Simulation summary

Formula & Space group & Method & Result \\
\hline
Sr$_2$AgSi$_3$ & Fmmm, no. 69 & r²SCAN & crystal density 4.25 g cm⁻³; energy relative to competing phases -115 meV atom⁻¹; cohesive energy E$_c$ 3.94 eV atom⁻¹; Fermi-level density of states 0.12 per eV per atom \\
La$_3$BiO$_6$ & P3m1, no. 156 & r²SCAN & crystal density 7.40 g cm⁻³; energy relative to competing phases 46 meV atom⁻¹; cohesive energy E$_c$ 6.16 eV atom⁻¹ \\